Sc5AlN6 (C2/m, #12) was studied in HSE06 hybrid DFT, where its calculated band gap equals 1.12 eV. InGa2N3 (P3m1, #156) was studied in HSE06@PBE, where its calculated band gap equals 1.40 eV.